Task: estimate the r²SCAN result for NbTaRb2O6 (space group Imm2) (+1.12% shear strain between [010] and [100]) (remark: doubtful).
Answer: hole mass (harmonic mean over directions) 1.656 m_e

Task: estimate the r2SCAN+rVV10 result for monoclinic aluminium niobate (-1.6% uniaxial strain along [010]).
Answer: hole mass (harmonic mean over directions) 2.899 m_e

Task: estimate the vdW-DF2 result for PbWO4 (PWO) (space group I4_1/amd).
Answer: hole mass (harmonic mean over directions) 0.924 m_e, shear modulus (Hill average) 15.14 GPa, Young's modulus (Hill average) 42.02 GPa, elastic constant C11 107.7 GPa and elastic constant C12 26.61 GPa

Q: What does r2SCAN+D3(BJ)-ATM give for Zn4Li10O9 (space group P4_2/nmc) (+1.5% biaxial strain in the (001) plane)?
A: The hole mass (harmonic mean over directions) is 1.810 m_e, the energy relative to the unstrained cell is 2.567 meV/atom and the mean in-plane stress, positive in tension is 2.907 GPa.